DFT results

According to GGA-PBE, the (010) surface of HfTiVN3 (Imm2) (4.4 Å film) (remark: doubtful) has a largest spin moment on one atom of 0.756 μB.
According to GGA-PBE, the (0001) MnZn$_{3}$ surface (P6$_{3}$/mmc) (slab thickness = 8.7 Å) has a largest spin moment on one atom of 3.686 μB.